With DFT-PBE, we obtain for Ni3Cu3Sn2 (space group Amm2) (-3% biaxial strain in the (001) plane) a lattice constant a of 4.185 Å, a lattice constant b of 5.285 Å, a lattice constant c of 9.705 Å, a density of 9.348 g/cm³, a mean distance to the nearest neighbour of 2.563 Å and a shortest distance from Sn to its first shell of neighbours of 2.617 Å. With DFT-PBEsol, we obtain for MoCrMg2O8 (space group Amm2, orthorhombic) (-1.5% axial strain in the [100] direction) a lattice constant a of 6.266 Å, a lattice constant b of 5.634 Å, a lattice constant c of 8.479 Å, a density of 3.600 g/cm³, a mean distance to the nearest neighbour of 1.754 Å and a shortest distance from O to its first shell of neighbours of 1.615 Å. With DFT-PBE, we obtain for HfSiC2 (space group R3m, rhombohedral) (remark: doubtful: the cell is unstable against strain in DFT) an elastic constant C11 of 288.1 GPa, an elastic constant C12 of 87.47 GPa, an elastic constant C13 of 92.01 GPa, an elastic constant C33 of 362.6 GPa and an elastic constant C44 of -1.84 GPa. With PBE+D3(BJ), we obtain for InB5N4P2 (space group P3m1, trigonal) (at the lattice parameters of GaB5N4P2) a density of states within about 0.4 eV of the Fermi level of 0.298 states/eV per atom. With PBE+U, we obtain for Lu3CrPbO8 (space group Cmcm) a volume of 13.7 Å³/atom. With hybrid DFT (HSE06), we obtain for ZnMg3Ge2O8 (space group R-3m, rhombohedral) (at the lattice parameters of Mg3ZnSi2O8) a calculated smallest direct gap of 4.624 eV. Calculations on perovskite CdCsF3 (+1% equibiaxial strain in (001)) with DFT-PBEsol yield a volume of 17.9 Å³/atom. With DFT (LDA), we obtain for B2 AlRu (space group Pm-3m, cubic) (under an applied pressure of 5 GPa) a density of states within about 0.2 eV of the Fermi level of 0.728 states/eV per atom and a mean Fermi velocity of 5.975 10⁵ m/s.